crystal  space group  case  theory  remark  result
SnGe2Si7  Imm2  neutral Va_Ge (next to 2 Si and 2 Sn), 50-atom host supercell, chemical potentials taken from the elemental phases  r2SCAN  -  formation energy 1.95 eV
strontium gold tin germanide (Sr2Au3Sn4Ge)  C222  Cu_Au (5-fold site), 1/9 substitution  HISS  -  density of states within about 0.4 eV of the Fermi level 0.275 states/eV per atom
lead gold iodide (Pb2AuI7)  P-1  (100) face, thickness t = 4.3 Å  PET-OMAD-S (machine-learned potential)  -  surface energy 0.09 J/m²
Cu3PS4  Pmn21  -  r²SCAN+rVV10  doubtful: it includes the strain energy of another functional's geometry  formation energy -0.43 eV per atom
Ba-Au-Sn compound BaAuSn  Imm2  neutral Va_Au, 24-atom host supercell, chemical potentials taken from the elemental phases  SevenNet-l3i5 (machine-learned potential)  -  formation energy 1.06 eV
Sb4Te3  R-3m  Na_Sb (6-fold site), 1/16 substitution  HSE06  -  computed gap between filled and empty levels 0.000 eV
Ni2Se3S  C2/m  two-dimensional structure, 2L  HSE06+D3(BJ)  -  density of states within about 0.2 eV of the Fermi level 0.367 states/eV per atom
molybdenum iridium nickel germanide (Mo2IrNiGe2)  P-4m2  (001) face, thickness t = 12.6 Å  HSEsol  -  computed band gap 0.00 eV
ZrSn3Se8  P2/m  sheet, 2 layers  HISS  -  computed smallest direct gap 1.166 eV
ScNbCo2  P4/mmm  (110) surface, 8.6 Å film  r2SCAN  -  density of states within about 0.2 eV of the Fermi level 0.675 states/eV per atom; spin polarisation near the Fermi level 18.53 %; largest spin moment on one atom 1.268 μB
Pb2CdSnSe4  R-3m  neutral Pb-on-Sn antisite, 32-atom cell  PBEsol  -  computed gap between filled and empty levels 0.124 eV; computed widest gap near the Fermi level 0.247 eV
Sc-Pd-Zn compound Sc5Pd4Zn  P4/mmm  -  PBEsol  -  density of states within about 0.2 eV of the Fermi level 0.743 states/eV per atom
BaSrPtGe  R3m  (11-20) surface, 8.8 Å film  LDA  -  density of states within about 0.2 eV of the Fermi level 0.911 states/eV per atom
Al5P2Sb3  I-4m2  neutral Va_Al (site 2 of 3), 50-atom supercell  r2SCAN  -  mean outward shift of the defect site's first shell of neighbours -0.323 Å; largest shift of a host atom 0.382 Å
strontium calcium tungsten nitride (Sr2CaWN4)  Pmn21  Ta_W, 1/4 substitution  vdW-DF-C09  doubtful: it includes the strain energy of another functional's geometry  substitution energy 0.54 eV
Ba2Mg3In4Al  P-4m2  Cd substituting for In (site 3 of 3), 1 in 16  r2SCAN  -  substitution energy 0.45 eV
ScInN2  P1  -  HSE06  -  computed widest gap near the Fermi level 2.781 eV; computed gap between filled and empty levels 2.781 eV
magnesium aluminium oxide spinel  Fd-3m  Y_Mg, 1/8 substitution  PBEsol  doubtful  net spin moment of the cell 0.296 μB; largest spin moment on one atom 0.003 μB
YGa6Al  P4/mmm  neutral C interstitial, 64-atom cell  PBEsol  -  density of states within about 0.4 eV of the Fermi level 0.385 states/eV per atom
Zr3N2  Immm  -  PBEsol  -  bulk modulus 194 GPa
Ga5Al3Se7S  P3m1  P_Se (site 3 of 7), doped with 14.3% phosphorus  LDA  -  computed gap between filled and empty levels 0.000 eV
Ti2CoPd  P4/mmm  Ta substituting for Ti, 1 in 16  r²SCAN+rVV10  doubtful  substitution energy 0.51 eV
radium palladium oxide (RaPdO2)  Cmcm  -  r²SCANh  -  computed widest gap near the Fermi level 1.916 eV; computed gap between filled and empty levels 1.916 eV
Y-Zn-Al compound YZn2Al2  I4/mmm  Ga_Al, 1/10 substitution  r2SCAN  -  substitution energy -0.02 eV